First-principles data

r2SCAN+rVV10 predicts that Ni/Mo(110) (single adatom) has a closest Mo separation at the energetically most favourable adsorption site of 2.38 Å, an adsorption height at the most stable site, measured from the clean surface's topmost atom of 1.74 Å, a Bader charge q in the most favorable site of -0.40 e and a magnitude of the Hirshfeld atomic spin population N↑ − N↓ of the adatom at the minimum-energy site of 0.00 μB.